DFT results

ditantalum silicide (I4/mcm), suspended 0.83 nm diameter [100]-oriented nanowire, 21 atoms per unit cell, composition Ta14Si7; RPBE on rescaled r²SCAN geometries (remark: functionals differ widely on its moments); maximum atomic magnetic moment: 0.00 μB
molybdenum monophosphide (P-6m2), suspended 1.91 nm diameter [2-1-10]-oriented nanowire, 64 atoms per unit cell, composition Mo32P32; RPBE on rescaled r²SCAN geometries; maximum atomic magnetic moment: 0.71 μB; minimum atomic magnetic moment m_min (negative when opposite to the largest moment): -0.08 μB; signed sum of atomic magnetic moments in the 64-atom cell: 1.29 μB
TiSi2 (Cmcm), cleavage on the (110) plane, C49 structure, axes a < c < b, cut between atomic planes 0.70 Å apart, with Ti outermost on both sides; r²SCAN (remark: r2SCAN probably overstates the clean faces' magnetism); maximum local magnetic moment at a rigid opening of 1.9 Å: 0.35 μB; maximum local magnetic moment at a rigid opening of 2.6 Å: 0.53 μB; maximum local magnetic moment at a rigid opening of 3.6 Å: 0.63 μB; largest site magnetic moment with the two halves moved rigidly far apart: 0.66 μB
zirconium trialuminide (I4/mmm), suspended 0.96 nm diameter [110]-oriented nanowire, D0₂₃ structure, repeat unit Al18Zr6 (24 atoms); r²SCAN (remark: magnetic here, unlike the bulk, perhaps spuriously; functionals differ widely on its moments; another spin state competes); maximum atomic magnetic moment: 0.41 μB; minimum atomic magnetic moment m_min (negative when opposite to the largest moment): -0.03 μB; signed sum of atomic magnetic moments in the 24-atom cell: 0.89 μB
triniobium aluminide (Pm-3n), isolated 0.98 nm thick (100) slab, 7-layer slab, Al/Nb-terminated on both sides; r²SCAN (remark: magnetic here, unlike the bulk, perhaps spuriously; functionals differ widely on its moments); maximum atomic magnetic moment: 0.24 μB; minimum atomic magnetic moment m_min (negative when opposite to the largest moment): -0.04 μB; signed sum of atomic magnetic moments in the 15-atom cell: 0.83 μB
osmium monosilicide (Pm-3m), isolated 3.09 nm thick (100) slab, atomic layers: 21, termination: Si on both faces; RPBE on rescaled r²SCAN geometries (remark: functionals differ widely on its moments); maximum atomic magnetic moment: 0.00 μB
cobalt monosilicide (P2_13), isolated 0.66 nm thick (100) slab, 12 atomic layers, both surfaces ending in Co/Si, truncated 0.87 Å above the next Co/Si layer, ordered top-side Cl adsorbate layer, 5.2 × 10¹⁴ atoms/cm²; RPBE on rescaled r²SCAN geometries (remark: a lower magnetic state may have been missed; functionals differ widely on its moments); maximum atomic magnetic moment: 0.66 μB; minimum atomic magnetic moment m_min (negative when opposite to the largest moment): -0.37 μB; signed sum of atomic magnetic moments in the 13-atom cell: 0.90 μB
indium(III) antimonide (F-43m), cleavage fracture on (111) planes, cleaved between atomic layers 2.84 Å apart, one surface In-terminated and the other Sb-terminated; r²SCAN (remark: may depend on the slab's thickness); largest site magnetic moment with the two halves moved rigidly far apart: 0.22 μB
ruthenium monoaluminide (Pm-3m), suspended 0.44 nm diameter [111]-oriented nanowire, 6 atoms per unit cell, composition Al3Ru3; r²SCAN (remark: magnetic here, unlike the bulk, perhaps spuriously; another spin state competes; another spin state is nearly tied, and may conduct very differently); maximum atomic magnetic moment: 1.05 μB; signed sum of atomic magnetic moments in the 6-atom cell: 3.03 μB
cobalt metal (Fm-3m), suspended 0.83 nm diameter [111]-oriented nanowire, 31 atoms per unit cell; PBEsol (remark: a lower magnetic state may have been missed); maximum atomic magnetic moment: 1.85 μB; minimum atomic magnetic moment m_min (negative when opposite to the largest moment): 1.61 μB; signed sum of atomic magnetic moments in the 31-atom cell: 53.89 μB
C (Fd-3m), cleavage through a sheet of interstitial H in the (111) plane, 9.12 H per nm² or 1 per 2 primitive cells of the plane, neutral cell, cut between atomic planes 1.54 Å apart; r²SCAN (remark: the guests' form in the crystal is probably only metastable); maximum local magnetic moment at a rigid opening of 0.25 Å: 0.40 μB; maximum local magnetic moment at a rigid opening of 0.4 Å: 0.44 μB; maximum local magnetic moment at a rigid opening of 0.45 Å: 0.44 μB; maximum local magnetic moment at a rigid opening of 0.65 Å: 0.47 μB; maximum local magnetic moment at a rigid opening of 0.9 Å: 0.49 μB; maximum local magnetic moment at a rigid opening of 1.4 Å: 0.51 μB
NbSi2 (P6222), free-standing 0.82 nm diameter [10-10] nanowire, 30 atoms per repeat, as Nb10Si20; r²SCAN (remark: magnetic here, unlike the bulk, perhaps spuriously; its moments gain little, and may vanish with more k-points); maximum atomic magnetic moment: 0.21 μB; minimum atomic magnetic moment m_min (negative when opposite to the largest moment): 0.00 μB; signed sum of atomic magnetic moments in the 30-atom cell: 1.52 μB